Li2WPd9 in P4/mmm was studied in r2SCAN meta-GGA, where its density of states within about 0.4 eV of the Fermi level equals 0.756 states/eV per atom. Within r2SCAN meta-GGA, Y3PdPtCd4 in #8 is found to have a density of states within about 0.4 eV of the Fermi level of 0.437 states/eV per atom and an energy of mixing from Y3Pd2Cd4 and Y3Pt2Cd4 in the C2/m structure of -0.535 meV/atom. Within HSE06 hybrid DFT, Fe8RuSi15 in I4mm is found to have a density of states within about 0.4 eV of the Fermi level of 0.181 states/eV per atom. Within r2SCAN meta-GGA, Ru-site Pt in post-perovskite calcium ruthenium trioxide (1 of 6 replaced) is found to have a density of states within about 0.4 eV of the Fermi level of 0.577 states/eV per atom. Within DFT-LDA, TiSnNbS6 in #8 is found to have a density of states within about 0.4 eV of the Fermi level of 0.371 states/eV per atom. Within vdW-DF-cx, Sr2CuO3 in Immm is found to have a density of states within about 0.4 eV of the Fermi level of 0.136 states/eV per atom. Ni6Co2CuIn6 in #148 was studied in r2SCAN meta-GGA, where its density of states within about 0.4 eV of the Fermi level equals 0.579 states/eV per atom, its spin polarisation near the Fermi level equals -20.23 %, its largest spin moment on one atom equals 2.091 μB and its energy of mixing from Ni2CuIn2 and Ni2CoIn2 in the P-3m1 structure equals -3.392 meV/atom. Within vdW-DF3-opt1, Pd4Se3S5 in P3m1 is found to have a density of states within about 0.4 eV of the Fermi level of 0.365 states/eV per atom. A neutral vacancy on the S sublattice (site 2 of 2) in KTiS2 in #160 (28 atoms/cell) was studied in DFT (PBEsol), where its density of states within about 0.4 eV of the Fermi level equals 0.624 states/eV per atom. ordered Na0.125Li0.875 in #229 was studied in AM05, where its density of states within about 0.4 eV of the Fermi level equals 0.464 states/eV per atom, its highest zone-centre vibration of the computed cell equals 303.2 cm⁻¹ and its energy of mixing from Na and Li in the Im-3m structure equals 23.97 meV/atom. Within HSE06+D3(BJ), a neutral Sn vacancy (site 2 of 2) in TaSn4Se10 in P-3m1 (45-atom cell) (remark: doubtful: the cells may differ in a second way, such as a distortion that only some of them made, so their differences needn't come from the stated change) is found to have a density of states within about 0.4 eV of the Fermi level of 0.090 states/eV per atom. Within r2SCAN meta-GGA, Ni substituting for Rh in ScRh2Si2 in I4/mmm (1 in 10) is found to have a density of states within about 0.4 eV of the Fermi level of 0.440 states/eV per atom. A neutral vacancy on the La sublattice in SrLaPt2P2 in #194 (36 atoms/cell) was studied in MS0, where its density of states within about 0.4 eV of the Fermi level equals 0.377 states/eV per atom. Cs3RbHg4 in P1 was studied in HSE12s+SOC, where its density of states within about 0.4 eV of the Fermi level equals 0.619 states/eV per atom. Within HSE06 hybrid DFT, D019 Ti3Sn is found to have a density of states within about 0.4 eV of the Fermi level of 0.774 states/eV per atom. Within r2SCAN meta-GGA, P-site N (next to 3 Nb and 3 Ta) in TaNbMoP3 in #156 (1 of 12 replaced) is found to have a density of states within about 0.4 eV of the Fermi level of 0.344 states/eV per atom.